DFT results

* Ni3Al4 in C2/m, (110) surface, 10.9 Å film: PBE work function Φ 4.1 eV
* intermetallic CoAg in R-3m, (10-10) surface, 4.6 Å film: PET-OMat-S (machine-learned potential) surface energy σ 1.0 J/m2